| formula | space group | system | theory | remark | result |
|---|---|---|---|---|---|
| MnFeNiGa | F-43m | - | PBEsol+DMFT | - | maximum dynamically screened moment of a d shell in the paramagnetic state 3.160 μ_B; largest unscreened (instantaneous) d-shell local moment 3.406 μ_B |
| TiRh | - | (001) film, about 8 Å thick, with Au for the outermost Rh | r²SCAN | doubtful | electron work function 4.5 eV |
| TiSi₃TaC₅ | P3m1, no. 156 | neutral v(C) center (site 1 of 5), 40-atom supercell | LDA | - | D(E) averaged from about 0.4 eV below to about 0.4 eV above E_F 0.209 states/eV per atom |
| Mg₂HgZn₂Te₅ | Imm2, no. 44 | neutral Hgᵢ center, 30-atom supercell | GW (G₀W₀@r2SCAN) | - | theoretical largest energy gap near the Fermi level 1.679 eV; theoretical energy gap between occupied and unoccupied states 1.679 eV |